DFT results

[r²SCAN] W2MnB2 (P4/mbm), (310) surface: work function = 4.49 eV
[r²SCAN] Mg3Ga2S6 (R-3m), neutral Mg vacancy defect (Vac_{Mg}): change of the net moment by a vacancy = 0.00 μB
[PET-MAD] Ca3Ni4Ga4 (I-43m), temperature: 1400: difference between the largest and the smallest expansion along the cell's axes, from 300 K to 1400 K, in dynamics under a universal potential = 0.0 10⁻⁶/K
[r²SCAN] Pd (Fm-3m): largest atomic moment = 0.44 μB, magnetisation = 0.32 T, size of the spin polarisation at Fermi level = 79 %, lead of parallel spins over the best other order = 11.7 meV per magnetic atom